First-principles data

r²SCAN predicts that a (110)-oriented Mg$_{2}$AuAg surface in Fm-3m, #225 (slab thickness = 6.9 Å) has a surface energy of 0.92 J m-2.
r²SCAN gives a (110)-oriented Ti$_{3}$CuZn$_{2}$ surface in P4/mmm, #123 (slab thickness = 3.9 Å) a surface energy of 1.83 J m-2.
HSE03 gives the (110) surface of Ra2SrPtO6 in Fm-3m (12.1 Å film) (remark: doubtful: it includes the strain energy of another functional's geometry) a surface energy of 0.71 J m-2.
SCAN+rVV10 gives a (100)-oriented YSc$_{2}$ZrSb$_{2}$ surface in I4mm, #107 (slab thickness = 4.2 Å) (remark: doubtful: it includes the strain energy of another functional's geometry) a surface energy of 1.39 J m-2.
MS-PBEl predicts that a (100)-oriented W$_{2}$B$_{3}$ surface in Imm2, #44 (slab thickness = 12.1 Å) (remark: doubtful: it includes the strain energy of another functional's geometry) has a surface energy of 3.41 J m-2.
LDA gives the (010) surface of CdGe2O5 in P-1 (9.9 Å film) (remark: doubtful: it includes the strain energy of another functional's geometry) a surface energy of 1.45 J m-2.
PET-OMat-S (machine-learned potential) gives a (10-10)-oriented Mg$_{5}$In surface in R32, #155 (slab thickness = 4.7 Å) a surface energy of 0.68 J m-2.
r2SCAN+rVV10 predicts that a (11-20)-oriented LaNi$_{2}$Ga surface in R-3m, #166 (slab thickness = 12.4 Å) has a surface energy of 1.57 J m-2.
optPBE-vdW gives the (100) surface of InGa2As2Sb in I-4m2 (6.3 Å film) (remark: doubtful: it includes the strain energy of another functional's geometry) a surface energy of 0.60 J m-2.
r²SCAN predicts that a (100)-oriented V$_{5}$Pd$_{7}$ surface in C2/m, #12 (slab thickness = 12.2 Å) (remark: doubtful: the cells may be in different spin or electronic states, so their differences needn't come from the stated change) has a surface energy of 2.24 J m-2.
r²SCAN gives a (001)-oriented EuNiSi$_{2}$ surface in Cmcm, #63 (slab thickness = 8.0 Å) (remark: not the ground state) a surface energy of 1.34 J m-2.
BEEF-vdW predicts that a (10-10)-oriented NiAuIn$_{2}$ surface in P-3m1, #164 (slab thickness = 7.2 Å) (remark: doubtful: it includes the strain energy of another functional's geometry) has a surface energy of 0.73 J m-2.
MACE-MPA-0 (machine-learned potential) gives a (110)-oriented Fe$_{2}$AlSi surface in P4/mmm, #123 (slab thickness = 11.8 Å) a surface energy of 1.78 J m-2.
EAM (force field) gives the (001) surface of Ta2W3 in P4/mmm (8.0 Å film) a surface energy of 2.90 J m-2.
MACE-MPA-0 (machine-learned potential) predicts that a (010)-oriented Ti$_{2}$GeO$_{6}$ surface in C2/c, #15 (slab thickness = 12.3 Å) has a surface energy of 1.41 J m-2.
HSE predicts that the (100) surface of Pb5SSe3Te in I4mm (4.3 Å film) has a surface energy of 0.15 J m-2.